derived from the study of a defect (r2SCAN, against HSE06's band edges), and from the study of self-trapping (r2SCAN, with the carrier's self-interaction removed) predicts that hydrogen in an interstitial position in hexagonal Dy2O3 has a cost of replacing a hole by a proton of -0.97 eV.